amorphous Y2O3, one triplet O2 molecule, at one cell's lowest site, centred 1.03 Å from the nearest atom of the undisturbed glass, closest contact O to Y 2.47 Å
functional: r2SCAN+rVV10
remark: not checked against measurements; a learned potential made the glass; bonds of the glass change; the search can miss sites where the gas takes an electron or reacts; the gas is partly an ion, which semilocal DFT favours; some of the gas's spin passes to the glass; another electronic state may be lower
solution energy (from the free gas, negative if bound): -0.07 eV
zero-point correction to the solution energy: 0.04 eV